[r²SCAN+rVV10] a-SiO2 carrying 2.1 trimethylsilyloxy groups and 2.1 OH per square nanometre, C atom (in C4H8O; bonded to H, O and C, and to C of the surface) of reacted butanal (turned into C5H11O (with CH3 from the slab, on Si)), coverage 0.69 per nm² (remark: one small patch, and a learned potential made the glass; the surface is metastable, as it has a lower form; other products may be lower): bond length C-H = 1.10 Å, bond length C-O = 1.44 Å, bond length C-C = 1.52 Å, bond length C-C (to the surface) = 1.52 Å, height above the adsorbate-free surface's top heavy atom = 0.6 Å
[r²SCAN+rVV10] hydroxylated α-Al2O3(0001), with 15.3 bridging OH per nm², C atom (in C4H13AlN; bonded to 3 H and C) of the adsorbed product of the step O-H* + AlH3(NEtMe2) → O-AlH2(NEtMe2)* + H2, coverage 0.73 per nm² (remark: the product may have lower forms): bond length C-H = 1.09 Å, bond length C-C = 1.52 Å, height above the adsorbate-free surface's top heavy atom = 3.1 Å
[r²SCAN+rVV10] hydroxylated monoclinic HfO2(001) surface (7.6 bridging OH/nm²), C atom (in C5HF6O2; bonded to H and 2 C) of reacted hexafluoroacetylacetone (enol) (split into C5HF6O2 (on Hf) and H (on O)), coverage 0.95 per nm² (remark: other products may be lower): bond length C-H = 1.08 Å, shortest bond length C-C = 1.39 Å, longest bond length C-C = 1.41 Å, height above the adsorbate-free surface's top heavy atom = 3.3 Å